Computed values

Calculations on a shorted capacitor of polar (Pca21) Hf0.5Zr0.5O2 (001) between Pt(110) electrodes (8 cation planes thick, ordered alloy, fcc Pt strained to fit the film, abrupt single-domain model, polarization counted from cubic fluorite, polarized from bottom to top, with one O vacancy in the outermost layer at the bottom interface, one per 79 Å², neutral cell) with LDA on r2SCAN+rVV10 geometries (remark: not checked against measurements; the electrode is strained by up to 5.7%; an electrode reconstructed) yield a VFE (uncorrected, relative to O2 at 0 K) of 2.95 eV.
With ωB97M-V//ωB97X-D3(BJ), we obtain for gaseous Zn(SiH3)2 (name: bis(silyl)zinc) a Si 3p character of the vertically ionized orbital of 72 %, a Si 3s character of the vertically ionized orbital of 10 %, a H 1s character of the vertically ionized orbital of 8 %, a weight of the vertical-ionisation hole orbital outside the span of the occupied free-atom shells of 10 % and an rms radius of the orbital vacated by ionization without geometry relaxation of 2.4 Å.
Calculations on a two-atom system of uncharged F and I in free space (lowest electronic state found, head-on collision, by centre-of-mass energy) with scalar-relativistic MP2 (remark: not checked against measurements) yield a minimum interatomic separation R_min in a collision at 1 eV of 1.505 Å, a minimum interatomic separation R_min in a collision at 3 eV of 1.448 Å, a minimum interatomic separation R_min in a collision at 10 eV of 1.327 Å, a minimum interatomic separation R_min in a collision at 30 eV of 1.162 Å, a minimum interatomic separation R_min in a collision at 100 eV of 0.945 Å and a minimum interatomic separation R_min in a collision at 300 eV of 0.717 Å.
With LAK on r2SCAN geometries, we obtain for In2O3 (space group Ia-3) with 6.25% of the In atoms replaced by W (1.9×10²¹ cm⁻³) (periodic array of neutral dopants, site beside 6 O, at the undoped r2SCAN lattice, site symmetry 2, no spin-orbit coupling) (remark: not checked against measurements; another form is close in energy, and other methods may prefer it) a mean energy of the minority-spin W d level in the conduction band (above the valence band edge) of 5.42 eV, a bottom of the minority-spin W d level in the conduction band (above the valence band edge) of 4.90 eV, a top of the minority-spin W d level in the conduction band (above the valence band edge) of 6.34 eV, an electron filling of the minority-spin tungsten d level within the conduction band of 0.0 % and a share on W of the minority-spin W d level in the conduction band of 51 %.
Calculations on an isolated pair of neutral Ni and Nb atoms (lowest electronic state found, head-on collision, by centre-of-mass energy) with scalar-relativistic Hartree-Fock (remark: not checked against measurements) yield a minimum interatomic separation R_min in a collision at 3 eV of 1.993 Å, a minimum interatomic separation R_min in a collision at 10 eV of 1.614 Å, a minimum interatomic separation R_min in a collision at 30 eV of 1.286 Å, a minimum interatomic separation R_min in a collision at 100 eV of 1.019 Å, a minimum interatomic separation R_min in a collision at 300 eV of 0.803 Å and a minimum interatomic separation R_min in a collision at 1000 eV of 0.602 Å.
With r2SCAN with HSE06 band edges, we obtain for a zirconium substitutional on hafnium (ZrHf) in ferroelectric orthorhombic HfO2 (remark: less sure for a partly filled d or f shell; the carriers may be the host's own; a charge may not be stable; the host's gap may be too narrow) a charge-state transition level (0/-4) referenced to the VBM of 5.48 eV and a charge-state transition level (0/-4) under the CBM of 0.60 eV.
Calculations on Ti(C5Me5)(OMe)3 adsorbed on bare Cu(111) (coverage 0.67 per nm², intact) with rev-vdW-DF2 yield a shortest bond from adsorbate O to surface Cu of 2.28 Å.
Calculations on Al at the Cu(111)/h-BN interface (coherent, 2 BN layers) (one solute atom per 0.66 nm², matched at 1:1 surface cells, rotated by 0°, BN strained by 0.7% and 0.7%) with RPBE+D4 (remark: the same calculation in r2SCAN missed its lab check; an idealized interface, with no sites tried inside the BN; includes a transfer of charge that parted faces wouldn't have) yield a Rice-Wang strengthening energy per solute atom (positive = strengthening, negative = embrittling), solute remaining on the BN surface of 3.81 eV.
Calculations on Mo(CO)6 adsorbed on a full inhibitor layer of thiophene (bound by thiophene → C4H4S*; 2.7 per nm²) on bare W(110) slab (1.48 nm² cell, gas at 10 Pa) with transition-state theory on r2SCAN+rVV10 (remark: not checked against measurements; with estimated vibrations) yield a lg θeq for molecular adsorption at 250 °C, with no reactions considered of -7.5.
With B2GP-PLYP-D3(BJ)//ωB97X-D3(BJ), we obtain for the F⁻ + SOF⁺ ion-pair channel of gas-phase SOF2 under electron impact (remark: not checked against measurements) a thermochemical reaction threshold ΔE(0 K) of 10.33 eV.
With r2SCAN+rVV10, we obtain for a surface Ru atom (bonded to O and 9 Ru, and to Si of the adsorbate; 1.2 Å below the adsorbate-free surface's top heavy atom) beside intact adsorbed Si2Cl6 on Ru(0001) with a quarter monolayer of atomic oxygen adsorbed at hcp hollows in a (2×2) arrangement (coverage 0.99 per nm²) (remark: at best metastable, as a reacted form is lower) a bond length d(Ru-O) of 2.11 Å, a Ru-Ru bond length (min) of 2.55 Å, a max. Ru-Ru bond distance of 2.83 Å and a Ru(surface)-Si(adsorbate) bond distance of 2.49 Å.
With ωB97M-V//r2SCAN+rVV10, we obtain for the reaction O-H* + O-AlCl2* → (O)2AlCl* + HCl (later ligand exchange; following O-H* + AlCl3 → O-AlCl2* + HCl; the grafted Al is bonded to one O and one OH of the surface) on silicon (100)-(2×1) surface passivated with one OH and one H per dimer, OH groups in a line on one side of the dimer row (1.18 nm² cell) (remark: not checked against measurements) a reaction energy ΔEr to the isolated products of 1.58 eV, a reaction energy to the adsorbed products, before desorption of 1.06 eV and a product desorption energy of 0.52 eV.
With LAK ΔSCF on r2SCAN geometries, we obtain for an O atom (neighbours Ga at 1.84 Å (which has 4 O), Zn at 1.99 Å (4 O), Zn at 2.02 Å (4 O)) in amorphous In-Ga-Zn oxide (In:Ga:Zn = 1:1:4) (defect-free, quenched sample 1) (remark: not checked against measurements; a learned potential made the glass) an O 1s chemical shift in binding energy, referenced to the average of all O sites in the defect-free film of -0.33 eV.
With transition-state theory on optB88-vdW//r2SCAN+rVV10 (no better than guessing on published processes), we obtain for the initial uptake of HfCl4 after the inhibitor aniline (100 Pa; a layer with a one-molecule gap in each cell wherever it stays) on clean Cu(100) vs. amorphous SiO2 with 4.1 OH/nm² (precursor at 10 Pa) (remark: r2SCAN+rVV10 missed its lab check on sticking probabilities; first steps on ideal surfaces, not a film's selectivity; one patch of a glass that a learned potential made; the slab has a lower form; this approach missed its lab check on selectivity; uptake on Cu(100) may be too high) a log10(R_Cu(100)/R_SiO2) for uptake at 150 °C of 0.0.
With dielectric-dependent range-separated hybrid r2SCAN, we obtain for aluminum adatom on free-standing single-layer 1T-HfS2 (remark: a further charge may be stable) a lowest-energy charge state for a mid-gap Fermi level of 1 e, a highest accessible stable charge state q of 2 e and a most negative stable charge state of 0.00 e.
Calculations on a Zn atom (bonded to 5 O; 3.30 Å from the defect) at an O vacancy holding two H (charge +2; as one H on metal and a hydroxyl; the missing O was bonded to 1 In, 1 Ga and 1 Zn; nearest metals Ga at 2.1 Å, Zn at 2.5 Å, In at 2.7 Å, Zn at 3.3 Å and Ga at 3.5 Å) in amorphous In-Ga-Zn-O (In:Ga:Zn = 1:3:6) with r²SCAN (remark: not checked against measurements; a learned potential made the glass; without the cell's charged background, about 0.2 eV higher per unit of positive charge; with the core hole its sign may differ) yield an initial-state zinc 1s core-electron binding energy minus its mean value in the film without defects of 0.01 eV and an initial-state ΔBE(Zn 1s) vs. the same atom without the defect of -0.09 eV.
With PBE0-D3(BJ)/SMD//B3LYP-D4, we obtain for H3O⁺-mediated Si–O bond hydrolysis in Si(OH)2F–OSiH3 (SiO2 cluster model) in aqueous solution (1 further explicit water, etchant at 1 mol/L, associative path) (remark: this method missed its lab check; with so few waters the separated reactants lie too high, so the etchant seems too reactive) a relative Gibbs energy of the pre-reactive complex (25 °C, separated reactants as zero) of 22.2 kJ/mol, a Gibbs free energy change for forming the intermediate adduct from the separated reactants at 25 °C of 80.2 kJ/mol and a relative Gibbs energy of the post-reaction complex (25 °C, separated reactants as zero) of 47.4 kJ/mol.
Calculations on the reaction Mo(CO)6 → Mo(CO)5* + CO at a full inhibitor layer of HCOOH (bound by HCOOH + NH2* → CHO2* + NH3; 4.3 per nm²), less one molecule per cell, on amorphous Si3N4, surface groups: 4.3 NH2/nm² + 4.3 NH/nm² (1.16 nm² cell) with rev-vdW-DF2//r2SCAN+rVV10 (remark: not checked against measurements; its edge-sharing tetrahedra may be unusually reactive; one patch of a glass that a learned potential made; the slab has a lower form) yield a ΔE‡ relative to the separated reactants of 0.85 eV, an activation barrier relative to the adsorbed state of 1.39 eV, a ΔE‡ shift of the TS level by the inhibitor (inhibited − uninhibited, best site on each) of 0.19 eV, a reaction energy from the separated reactants to the adsorbed products of 0.20 eV and a ΔE, separated reactants → separated products of 0.44 eV.
Calculations on the etch step (*O)SiF3 + H(g) → *OH + SiF3(g) (H• breaking the last Si-O back bond, from the O side; once the site has reacted with 2 HF) on α-cristobalite SiO2(101) surface with a coverage of 4.9 F/nm² (1.63 nm² cell) with transition-state theory on rev-vdW-DF2//r2SCAN+rVV10 (remark: r2SCAN+rVV10 missed its lab check on barriers; a lower path may exist; semilocal DFT tends to lower or remove radicals' barriers) yield a log10 of the reaction rate per free site in s⁻¹ from the gas phase at 1 Torr and 25 °C of -17.3, a log10 of the reaction rate per free site in s⁻¹ from the gas phase at 1 Torr and 250 °C of -7.6 and a log10 of the reaction rate per free site in s⁻¹ from the gas phase at 1 Torr and 600 °C of -2.5.
Calculations on monolayer HfS2 supported by a polar CuInP2S6 monolayer (√3×√3 on 1×1 cells, rotated by 30°, the polar layer strained to fit, the polar layer's dipole away from HfS2, which lies on its side without the Cu) with optB86b-vdW (remark: not checked against measurements) yield a VBO (HfS2 − polar layer) of 0.059 eV, a valence band edge Ev of HfS2 referenced to the vacuum level beneath the polar layer of -6.026 eV, an energy of the HfS2 conduction band minimum minus that of the polar layer of -0.174 eV and a vacuum-aligned CBM of HfS2 (vacuum reference below the polar layer) of -4.853 eV.
With r2SCAN+rVV10, we obtain for polar orthorhombic (Pca21) ZrO2 with La on 6.25% of the cation sites and compensating vacancies on 1.56% of the O sites ((111) film at -3% biaxial strain, one quasi-random Zr30La2O63 cell, single domain, axis 1 the long one and 3 along the polarization as counted from fluorite) (remark: not checked against measurements) a piezoelectric modulus d33,f of a laterally clamped film along the surface normal of -12.30 pm/V.
With r2SCAN ΔSCF on r2SCAN+rVV10 geometries, we obtain for a surface Co atom (bonded to 7 Si, and to 2 C of the adsorbate; 0.4 Å below the adsorbate-free surface's top heavy atom; one of 3 alike) beside intact adsorbed benzene on (111)-oriented CoSi2 with a bare surface ending in the atomic planes Si, Co, Si (coverage 0.91 per nm²) (remark: its lab check passed, but had no case like this) an EB(Co 2p3/2) − EB(substrate Co 2p3/2) of 0.12 eV, a Co 2p3/2 XPS shift due to initial-state effects, measured from the substrate's own peak of 0.33 eV and a Co 2p3/2 core-level shift from the substrate line (final-state part only) of -0.21 eV.
Calculations on ScCu2 (I4/mmm) with PBEsol + Boltzmann transport (remark: the same calculation in r2SCAN missed its lab check) yield an electrical resistivity due to phonon scattering at 673 K, current along a of 26.0 μΩ·cm, a ρph along the c axis at 673 K of 32.9 μΩ·cm and a phonon-limited electrical resistivity at 673 K, averaged over directions of 28.0 μΩ·cm.
Calculations on a surface Al atom (bonded to 3 O, and to O of the adsorbate; 0.1 Å above the adsorbate-free surface's top heavy atom; one of 3 alike) beside intact adsorbed W(CO)6 on clean α-Al2O3(0001) surface (coverage 0.73 per nm²) with r2SCAN ΔSCF on r2SCAN+rVV10 geometries (remark: its lab check passed, but had no case like this) yield an EB(Al 2p3/2) − EB(substrate Al 2p3/2) of 0.24 eV, an Al 2p3/2 XPS shift due to initial-state effects, measured from the substrate's own peak of -0.09 eV and an Al 2p3/2 core-level shift from the substrate line (final-state part only) of 0.33 eV.
Calculations on Sc-doped InGaZnO4 (R3m, 6.25% of In sites, 7.7×10²⁰ cm⁻³) (crystal with Ga and Zn in separate layers, periodic array of neutral dopants, at the undoped r2SCAN lattice, no spin-orbit coupling) with LAK on r2SCAN geometries (remark: not checked against measurements) yield a cell volume times rms matrix element of the dopant potential between conduction states separated by 0.60 Å⁻¹ and lying 1.09 eV from the band edge of 54 eV Å³.
Calculations on H loss from H2O* to give OH* and H* on the Si-terminated (112) facet of tetragonal-phase MoSi2 already carrying 14.5 O adatoms per nm² (1.24 nm² cell) with harmonic transition-state theory on optB88-vdW//rev-vdW-DF2 (remark: the same calculation in rev-vdW-DF2 missed its lab check on clean surfaces' barriers; the surface itself rearranges; the layer rearranges into a lower form than its reference; the layer has a lower arrangement that the search missed; the barrier may be too high, as the path starts above the reactants' lowest state; the layer rearranges into a higher form than its reference, and a lower one may exist; may include a further rebuilding of the surface) yield a log10 of the reverse reaction rate per site in s⁻¹ at unit coverages and 300 °C of -4.5.
With B2GP-PLYP-D3(BJ)//ωB97X-D3(BJ), we obtain for the gas-phase dissociative electron attachment e⁻ + GeMe(OH)2 → GeMe(OH)⁻ + OH (remark: not checked against measurements) a thermochemical reaction threshold ΔE(0 K) of 2.50 eV.
Calculations on a Ga atom (bonded to 4 O; 3.32 Å from the defect) at interstitial H (charge +1; as a hydroxyl; nearest metals In at 2.5 Å, Zn at 2.5 Å, Zn at 2.5 Å, Ga at 2.9 Å and In at 3.2 Å) in amorphous In-Ga-Zn-O (In:Ga:Zn = 1:1:2) with r²SCAN (remark: such values missed their lab check; a learned potential made the glass; the sign means little, as η is near 1) yield a quadrupole interaction constant C_Q of the ⁷¹Ga nucleus of 13.4 MHz and an asymmetry parameter of the nuclear quadrupole interaction of 0.99.
Calculations on the rock-salt TaC(001) / fcc Ir(111) junction (listed from the bottom up, matched at 10:15 surface cells, strained by up to 1.9%, each crystal's close-packed rows turned from the last one's by 4°) with r²SCAN (remark: an idealized interface) yield an interlayer spacing (between the lower TaC and the upper Ir) of 1.93 Å, a shortest C–Ir distance across the interface between the lower TaC and upper Ir slabs of 2.00 Å and a shortest Ta–Ir distance across the interface between the lower TaC and upper Ir slabs of 2.66 Å.
Calculations on the gas-phase reaction La(OEt)3 → La(OH)(OEt)2 + C2H4 with transition-state theory on PBE0-D3(BJ) (remark: not checked against measurements) yield a lg(k∞/s⁻¹) at T = 200 °C of -16.5, a lg(k∞/s⁻¹) at T = 300 °C of -11.2 and a lg(k∞/s⁻¹) at T = 400 °C of -7.5.
Calculations on the hydrogen-hydrogen pair (H_i–H_i) in rutile TiO2 (P42/mnm, No. 136) (charge +1, spin 1/2, about C1 symmetry, nucleus: H with 1 O at 0.98 Å and 1 Ti at 2.38 Å, part of the defect, 3.06 Å from the atom with the most spin) with HSE (remark: this charge is never the stable one) yield a smallest-magnitude principal value of the ¹H hyperfine tensor of -1.88 MHz, a middle principal ¹H HFC value by magnitude of -2.12 MHz and a ¹H A-tensor principal component of greatest magnitude of 4.14 MHz.
Calculations on NH2⁻ formation from Ga(NH2)3 by gas-phase DEA with loss of neutral Ga(NH2)2 with CCSD(T)//ωB97X-D3(BJ) (remark: not checked against measurements) yield a thermochemical reaction threshold ΔE(0 K) of 3.16 eV.